Task: estimate the DFT-HSE06 result for Cs4Li4Se3S (space group Cm) (remark: doubtful: the cell and its end members may not have kept one structure).
Answer: E_mix (ref. CsLiSe and CsLiS, both Cmcm) 1.016 meV per atom